DFT results

[optB88-vdW] cubic ScCuIn (F-43m, no. 216): V/N = 20.4 A^3/atom
[B1WC] trigonal CdHg3Zn4Se8 (P3m1, no. 156), at the lattice parameters of CdHg3Zn4S8: theoretical minimum direct energy gap = 0.876 eV